TiN (titanium mononitride) [No. 225], random distribution of nitrogen vacancies, 5.8 per 100 lattice sites, or 12% of the N sites by r2SCAN on PBEsol geometries → rough proportion of the projected density of states (PDOS) at the Fermi energy due to titanium 91 %, rough proportion of the projected density of states (PDOS) at the Fermi energy due to nitrogen 9 %
gaseous SiMe(NMe2)3, name: tris(dimethylamino)(methyl)silane by PBE0-D3(BJ)//ωB97X-D3(BJ) (remark: not checked against measurements) → vertical ionization energy 7.46 eV, first adiabatic ionization energy 6.97 eV
amorphous InGaZnO4 (cooled at 270 K/ps), 24 Ga atoms, defect-free, quenched sample 4 by LAK on r2SCAN geometries (remark: such values missed their lab check; a learned potential made the glass) → ⁷¹Ga C_Q magnitude averaged over all sites 15.3 MHz, site-averaged magnitude of the ⁷¹Ga NMR quadrupolar coupling C_Q (12 sites with 4 O in the first coordination shell) 15.6 MHz, site-averaged magnitude of the ⁷¹Ga NMR quadrupolar coupling C_Q (11 sites with 5 O in the first coordination shell) 14.2 MHz
atomic I adsorbed on Al-terminated θ-CuAl2(001) precovered with 10.9 Al per nm², 1.46 nm² cell by rev-vdW-DF2 → net Bader charge of the adsorbate -0.71 e, adsorption-induced work function shift Δφ -0.01 eV, largest harmonic frequency of the adsorbed species 110 cm⁻¹
the reaction Mo(HF)(NH)F5* → Mo(NH)F5* + HF* on Mo/N-terminated β-Mo2N(001) by optB88-vdW//rev-vdW-DF2 (remark: the same calculation in rev-vdW-DF2 missed its lab check; a bond is so stretched that an adsorbate may be little more than its pieces; only an estimate, as no saddle converged; the top lies below the separated reactants or products) → E_TS − E_IS, with the adsorbed reactant as initial state -0.01 eV
amorphous In-Zn oxide (In:Zn = 1:1), O atom (bonded to 4 Zn at 1.92 to 1.99 Å), defect-free, quenched sample 4 by HSE06 on r2SCAN geometries (remark: such values missed their lab check; a learned potential made the glass) → nuclear quadrupole coupling constant C_Q of ¹⁷O -1.16 MHz
wurtzite Ga₀.₇₅Sc₀.₂₅N containing 8.33 at.% lanthanum relative to total cations, stress-free, one quasi-random Ga32Sc12La4N48 cell, single domain by GGA-PBEsol (remark: not checked against measurements) → second-order elastic constant C11 239 GPa, second-order elastic constant C12 130 GPa, second-order elastic constant C13 108 GPa, second-order elastic constant C33 210 GPa, second-order elastic constant C44 62 GPa
clean monoclinic HfO₂(1̄11) slab, surface O atom (bonded to N of the adsorbate; 2.2 Å above the adsorbate-free surface's top heavy atom) beside reacted NF3 (split into NO (with O from the slab, with no bond to the surface) and 3 × F (on Hf)), coverage 0.76 per nm² by r2SCAN ΔSCF on r2SCAN+rVV10 geometries (remark: its lab check passed, but had no case like this; other products may be lower) → O 1s BE shift from the substrate line (initial-state part only) 6.02 eV